Calculations on the removal of one surface atom as SiF4(g) on (0001)-oriented 4H-SiC bearing a single OH on every first-layer Si, following ligand exchange of OH for F at an areal density of 6.1 × 10¹⁴ cm⁻² (0.98 nm² slab cell) with RPBE//r²SCAN+rVV10 (remark: not checked against measurements; an upper bound; on the hexagonally stacked one of this polytype's two terraces; the starting surface has a lower form) yield a minimum removal energy over the sites sampled, any ligands coming from the surface of 7.73 eV.
Calculations on [Ti(C6H5O3)(OH)3(H2O)] in aqueous solution (distorted octahedral, singlet, ligand bound by 1 carbonyl O and 1 phenolic O; ligand, in any protonation state: maltolate) with B3LYP-D4/C-PCM with no outer waters yield a bond length from Ti to the ligand's phenolic O of 1.988 Å, a bond length from Ti to the ligand's carbonyl O of 2.150 Å, a length of the shortest Ti–OH bond of 1.851 angstrom, a longest Ti–O(hydroxo) distance of 1.858 angstrom and a Ti–Ow bond distance of 2.297 angstrom.
With PBE0-D3(BJ), we obtain for gaseous HfCl3(OtBu) a molecular dipole moment of 3.78 D, an orbital energy of the HOMO of -8.90 eV, a calculated HOMO-LUMO energy gap of 7.72 eV, a vibrational zero-point energy of 339.1 kJ/mol, an entropy at 298 K and standard pressure of 492 J/(mol K) and a harmonic wavenumber of the strongest infrared band of 1090 1/cm.
With HSE06+rVV10 on r²SCAN+rVV10 geometries, we obtain for one Bi atom on free-standing monolayer 1H-MoSe2 with one Mo vacancy (remark: the same calculation in r2SCAN+rVV10 missed its lab check) an E_ads at the most favorable site, referenced to the isolated atom, positive for binding of 4.36 eV, a ΔETS for atom permeation, referenced to the gas-phase atom of -1.77 eV, an energy of the lowest-energy site referenced to the adatom on the pristine sheet of -3.97 eV and an energy difference between the penetration transition state and an adatom on the pristine sheet, positive if the transition state is higher of -1.38 eV.
Calculations on Gd-substituted polar orthorhombic Hf0.5Zr0.5O2 with Gd on 6.25% of cation sites and 1.56% of the O sites vacant to compensate it ((111) film, εxx = εyy = 0%, single SQS cell (Hf15Zr15Gd2O63)) with DFT (LDA) (remark: not checked against measurements) yield an average clamped static dielectric constant of 23.1, a film k value (static, out-of-plane, fixed strain) of 22.9, a ⟨ε∞⟩ of 5.26, a static k value along the long a-axis at fixed strain of 20.1, a strain-clamped static dielectric constant εbb of 24.7 and an εc at fixed strain (static, polar axis) of 24.5.
With r²SCAN + T-matrix and Boltzmann transport, we obtain for Be_C in carbon (C) (Fd-3m) (1×10²⁰ cm⁻³ of defects in the -2 charge state, neglecting phonon-carrier scattering) (remark: this method missed its lab check on dopants that give free carriers) a defect contribution to the mean phonon scattering rate at 4 THz of 0.056 ns⁻¹, a defect contribution to the mean phonon scattering rate at 6 THz of 0.29 ns⁻¹, a defect contribution to the mean phonon scattering rate at 8 THz of 0.96 ns⁻¹, a defect contribution to the mean phonon scattering rate at 12 THz of 6.3 ns⁻¹, a defect contribution to the mean phonon scattering rate at 16 THz of 42 ns⁻¹ and a defect contribution to the mean phonon scattering rate at 24 THz of 57 ns⁻¹.
With LAK on r²SCAN geometries, we obtain for an O atom (bonded to 1 In and 2 Ga; 1.68 Å from the defect) at interstitial H (charge +1; as a hydroxyl; nearest metals Ga at 2.4 Å, Ga at 2.5 Å, In at 2.7 Å, Ga at 2.8 Å and In at 3.5 Å) in amorphous InGaZnO4 of low density (5.53 g/cm³) (remark: such values missed their lab check; a learned potential made the glass) a ¹⁷O C_Q of -3.05 MHz.
With RPBE ΔSCF on r²SCAN+rVV10 geometries, we obtain for a surface Ru atom (bonded to O and 9 Ru, and to C of the adsorbate; 1.0 Å below the adsorbate-free surface's top heavy atom) beside the adsorbed product of the step Ru(EtCp)2 → C14H17Ru* + H* (Ru(EtCp)2 dissociates at a C-H bond of an ethyl's CH3) on O-precovered Ru(0001) (0.25 ML, hcp sites, 2×2) (adsorption density 0.99 nm⁻²) (remark: its lab check passed, but had no case like this; the product may have lower forms) a binding energy of the Ru 3d5/2 photoemission line (zero at the Fermi level, calibrated using one measured line) of 280.18 eV and a Ru 3d5/2 CLS relative to the substrate component of 0.19 eV.
With r²SCAN ΔSCF on r²SCAN+rVV10 geometries, we obtain for a C atom (bonded to 3 H and N; one of 2 alike) of intact adsorbed 1,3-dimethylimidazol-2-ylidene on Mo(110), with half a layer of O in threefold hollows (2×1) (coverage 0.89 per nm²) (remark: not checked against measurements) a core-level C 1s binding-energy shift (relative to C bonded to 3 H and N in gaseous IMe, after adding the adsorbate-free surface's work function) of -0.47 eV, an initial-state part of the C 1s shift (relative to C bonded to 3 H and N in gaseous IMe, after adding the adsorbate-free surface's work function) of 1.67 eV and a final-state (screening) part of the C 1s shift (relative to C bonded to 3 H and N in gaseous IMe, after adding the adsorbate-free surface's work function) of -2.14 eV.
Calculations on the reaction Ti(NH2)Br2* → Ti(NH2)Br* + Br* on N/Ti-terminated TiN(100) with rev-vdW-DF2 yield a d(Ti–Br) at the transition state for the bond being cleaved of 3.65 angstrom, a magnitude of the imaginary vibrational wavenumber at the saddle point, slab kept rigid of 35 1/cm, a q_ads(TS), net Bader charge of -0.57 e and a change in forward activation energy on including zero-point energy of -0.01 eV.
Calculations on B3-type AlN with cation-site occupancies of 25% Zn and 25% Hf (relaxed lattice parameters and positions (zero stress), one Al24Zn12Hf12N48 SQS, no configurational averaging) with HSE06 on r²SCAN+rVV10 geometries (remark: not checked against measurements) yield a ΔE vs. wurtzite (B4) of 60.9 meV per formula unit.
Calculations on individual V atom on a free-standing 1H-WS2 membrane with a single-atom W vacancy (in the ground-state configuration) with r²SCAN+rVV10 yield an out-of-plane distance from the center plane of the sheet of 0.00 angstrom, a V Bader charge of 1.46 e, a Hirshfeld-partitioned spin magnetization on V of 0.46 Bohr magnetons, a net magnetic moment (spin) of 1 Bohr magnetons, a shortest V-S distance of 2.35 angstrom and a shortest V-W distance of 3.15 angstrom.
With DD-r²SCAN, we obtain for Re on Si's site in alpha-quartz SiO2 (P3221) (in its lowest form at each charge) (remark: not checked against measurements) a trap level Et − Ev (+/2+) of 2.72 eV, a pressure coefficient of ε(+2/+1) − EV of 42 meV/GPa and a d(EC − ET)/dp, +2/+1 level of 87 meV/GPa.
Calculations on the gas-phase reaction TaF4(OiPr) → TaF4 + OiPr with a collision-limit estimate on CCSD(T)//PBE0-D3(BJ) (remark: not checked against measurements) yield a log10 of an upper bound on the high-pressure rate constant in s⁻¹ at 200 °C of -32.9, a log10 of an upper bound on the high-pressure rate constant in s⁻¹ at 300 °C of -23.8 and a log10 of an upper bound on the high-pressure rate constant in s⁻¹ at 400 °C of -17.5.
Calculations on neutral B–O bond hydrolysis in B(OH)2–OB(OH)2 (B2O3 cluster model) in water (extra explicit H2O: 3, medium: pure water, path: associative, not the lowest found) with ωB97M-V/C-PCM//B3LYP-D4 (remark: this method missed its lab check) yield a Gibbs free energy barrier at 25 °C (largest rise from the reactants or any preceding minimum) of 59.7 kJ/mol.
Calculations on C on Al's site next to N on O's site in alpha-Al2O3 (R-3c) (charge 0, C1 symmetry, local vibrational mode: the highest of 3, shared by the defect's C and N) with RPBE at r²SCAN's lattice (remark: its lab check passed, but had no case like this) yield a harmonic frequency of 1492 1/cm.
Calculations on polar orthorhombic (Pca21) HfO2 with Sc on 6.25% of the cation sites and compensating vacancies on 1.56% of the O sites ((001) film at -3% biaxial strain, one quasi-random Hf30Sc2O63 cell, uniform polarization reversal with the polar and spacer layers swapping roles) with DFT-PBEsol (remark: the same calculation in r2SCAN+rVV10 missed its lab check; real films switch at far lower fields) yield an intrinsic coercive field from the maximum slope of the switching path, forward of 15.1 MV/cm and an intrinsic Ec from the steepest slope of the path (backward) of 14.1 MV/cm.
With DFT-PBEsol, we obtain for Ga-substituted wurtzite Al0.75Sc0.25N (8.33% cation-site substitution) ((0001) film, εxx = εyy = +3%, single SQS cell (Al32Sc12Ga4N48)) (remark: not checked against measurements) an open-circuit LA velocity along c, vL^D of 8.23 km s⁻¹.
Calculations on the reaction SiH2CH3* + H* → SiH2* + CH4(g) (elimination from an adsorbed fragment; the group's CH3 leaves with the other site's H) at two bonded surface atoms (Ge-SiH2CH3 and Ge-H) on otherwise H-covered Si(110) (1.25 nm² cell) with HSE06-D3(BJ)//r²SCAN+rVV10 (remark: not checked against measurements; the path's product lies well above the lowest) yield a reverse activation energy relative to the adsorbed products of 0.85 eV.
With harmonic transition-state theory on RPBE//rev-vdW-DF2, we obtain for the reaction Hf(N(CH3)2)N* + H* → HfN* + HN(CH3)2* on Hf/N-terminated HfN(100) (remark: the program warned about an electronic state; the saddle is only one stage's, and another may be higher; DFT didn't follow the whole path) a log10(kf/s⁻¹) at 200 °C, per site at unit coverages of -5.4, a log10(kf/s⁻¹) at 300 °C, per site at unit coverages of -2.1, a log10(kf/s⁻¹) at 400 °C, per site at unit coverages of 0.3 and a log₁₀(k_−1/s⁻¹), reverse step, per site with θ = 1 for each reacting adsorbate, T = 300 °C of 7.6.
With r²SCAN ΔSCF on r²SCAN+rVV10 geometries, we obtain for a C atom (in CH3Cl2Si; bonded to 3 H and Si) of reacted SiMeCl3 (split into CH3Cl2Si (on Rh) and Cl (on Rh)) on bare Rh(111) (coverage 1.01 per nm²) (remark: its lab check passed, but had no case like this; other products may be lower) a binding energy of the C 1s photoemission line (zero at the Fermi level, calibrated using one measured line) of 284.03 eV.
With r²SCAN+rVV10, we obtain for Si dopant on the Ga sublattice at the (21-30)-plane 180° domain wall in wurtzite GaN (IDB*-type boundary kinked every 2½ cells, advancing by displacement of its kinks, defect in the +1 charge state, 87 Å² of wall per defect) (remark: not checked against measurements; uncorrected for its images' field, which can attract the wall) an activation energy for the domain wall to step through the defect (easier direction) of 1.677 eV, a domain-wall step barrier through the defect, harder direction of 1.678 eV, an overall activation energy for the domain wall to cross the defect, easier direction of 1.677 eV and an overall energy barrier for the domain wall to pass the defect, harder direction of 1.736 eV.
With r²SCAN-D4//ωB97X-D3(BJ), we obtain for the gas-phase ion-pair formation e⁻ + Cu(acac)(SMe2) → Cu(acac)⁻ + Me2S⁺ + e⁻ (acac: acetylacetonato) (remark: not checked against measurements) a thermodynamic threshold energy at 0 K of 9.43 eV.
Calculations on the reaction Ni(iPr-dad)2(g) + Al(CH3)3(g) → NiAl(s) + 5 CH3CCH(g) + 4 HCN(g) + 17/2 H2(g) (iPr-dad: 1,4-diisopropyl-1,4-diazabutadiene) with ωB97M-V with measured sublimation enthalpies and rev-vdW-DF2's formation energy of the solid (remark: this method missed its lab check) yield a ΔHr at 298 K of 14.93 eV.
Calculations on adsorbed CH2C(O)CHC(O)CO on Cu(111) with RPBE//rev-vdW-DF2 (remark: the same calculation in rev-vdW-DF2 missed its lab check) yield a ΔE_form with CH4, H2O and H2 gases as the energy reference of 10.63 eV.
With LC-ωPBE-D3(BJ)/SMD//B3LYP-D4, we obtain for the aqueous cleavage of the Si-O bond of Si(OH)3-OCH3 (a cluster model of deposited SiO2) by HF (3 additional explicit water molecules, 1 M etchant, associative mechanism) (remark: this method missed its lab check) a Gibbs free energy barrier at 25 °C (largest rise from the reactants or any preceding minimum) of 68.1 kJ/mol and a log10 of the pseudo-first-order Eyring rate constant per bond in s⁻¹ at 25 °C and 1 mol/L etchant of 0.9.
Calculations on HF-induced splitting of WO2(OH)-OWO2OH (WO3 model cluster) at its W–O bond with H3O⁺ as co-reactant under aqueous conditions (with 3 extra waters treated explicitly, 1 mol L⁻¹ preassembled etchant, metal first coordinates the incoming group) with LC-ωPBE-D3(BJ)/SMD//B3LYP-D4 (remark: this method missed its lab check; includes the metal's uptake of water; the metal may hold too few waters; forms with a further bridge, which can be much lower, were left out) yield a ΔG(separated reactants → reactant complex) at 25 °C of 15.2 kJ/mol, a Gibbs free energy of the first transition state (W-F bond formation and H transfer) relative to the separated reactants at 25 °C of 23.0 kJ/mol, a ΔG of the first intermediate (bond unbroken, new non-aqua ligand on the metal) vs. separated reactants at 25 °C of -54.3 kJ/mol, a ΔG‡(TS2, H transfer) measured from the separated reactants at 25 °C of -40.5 kJ/mol, a Gibbs energy of the 2nd intermediate with respect to the infinitely separated reactants at 25 °C (bond retained, new group other than water coordinated to the metal) of -40.3 kJ/mol and a ΔG(TS3, W–O cleavage) vs. separated reactants at 25 °C of -4.0 kJ/mol.
Calculations on the Al-terminated θ-CuAl2(110) / about 5 Å of melt-quenched TaN / Al-terminated θ-CuAl2(110) junction (best of 3 small samples by total energy, bottom/middle/top order, close-packed rows ∥ close-packed rows) with DFT (r2SCAN) (remark: this method missed its lab check; a learned potential made the glass; the film has reacted with the leads) yield a W_sep,rigid at the weakest cut of 2.47 J m⁻², a work of separation after relaxation at the weakest rigid cleavage plane of 2.37 J m⁻², a rigid work of separation (between the lower CuAl2 and the TaN) of 3.62 J/m² and a rigid work of separation (between the TaN and the upper CuAl2) of 2.85 J/m².
With HSE06-D3(BJ)//r²SCAN+rVV10, we obtain for the reaction Al* + F* + Al(CH3)3(g) → Al(CH3)* + AlF(CH3)2(g) at a top Al atom (originally bonded to 5 F) on α-AlF3(01-12) at its fivefold-coordinated site (1.92 nm² slab cell) (remark: not checked against measurements; a state may be metastable) a ligand-uptake reaction energy of 0.72 eV.
Calculations on vanadium on S's site in free-standing monolayer 2H-WS2 with dielectric-dependent range-separated hybrid r²SCAN yield a lowest-energy charge state for a mid-gap Fermi level of 0.00 e, a highest thermodynamically stable charge state of 1 e and a lowest thermodynamically stable charge state of -1 e.
With B2GP-PLYP-D3(BJ)//ωB97X-D3(BJ), we obtain for gaseous SnH3(OSiMe3) (name: trihydrido(trimethylsiloxo)tin) (remark: not checked against measurements) a vertical ionization potential of 9.89 eV, a first adiabatic ionization energy of 8.83 eV, an adiabatic electron affinity of 0.07 eV and a vertical detachment energy of the anion of 1.88 eV.
Calculations on a vacancy on O's site in monoclinic ZrO2 (P21/c) (threefold O site, charge +2, no free-carrier scattering, 1e20 defects/cm³, averaged over directions) with r²SCAN + T-matrix and Boltzmann transport (remark: this method missed its lab check on dopants that give free carriers; the defect's scattering is probably a little low; the host's anharmonic force constants fit less well than usual; a lower structure may have been missed; this charge state may not be the stable one) yield a phonon heat conductivity at a temperature of 200 K of 13.1 W/(m K), a phonon heat conductivity at a temperature of 400 K of 7.04 W/(m K) and a phonon heat conductivity at a temperature of 600 K of 5.05 W/(m K).